## GeSb₄STe₆ (P3̄m1, trigonal), Hf_Sb defect (next to 6 Te), 1 in 12
rVV10 results
remark: doubtful
substitution energy: -0.9 eV